DFT results

Within HLE17, YBr₃ (Pmmn) is found to have a computed direct gap Eg,dir of 3.774 eV.
Within PBEsol, PdPtS₄ (Pca2₁) is found to have a computed energy gap of 0.00 eV.
Within EV93, AgBSe₂ (I4̄2d) is found to have an electron effective mass of 0.41 m0.
CrSCl (Pmmn) was studied in v2-sregTM, where its maximum site-projected spin moment equals 2.917 μ_B.
Within HSE06+D3(BJ), C₁₈H₁₀Br₂O₂S₂ (P2₁/c) is found to have an electron effective mass of 1.47 m0.
C₅H₅FIN (P2₁/m) (at 3 GPa) was studied in DD-RSH-CAM, where its computed direct gap Eg,dir equals 4.067 eV.
PuIn₂ (Cmmm) (+0.75% biaxial strain parallel to (100)) was studied in HSE06 (remark: not the ground state), where its magnetic moment per atom equals 0.00 μB per atom.
Within PBEsol, Pt₃Ni₅ (R3m) (ferromagnetic order) is found to have a density of states within about 0.4 eV of the Fermi energy of 1.496 states/eV per atom, a spin polarization around the Fermi energy of -53.52 % and a maximum site-projected spin moment of 0.768 μ_B.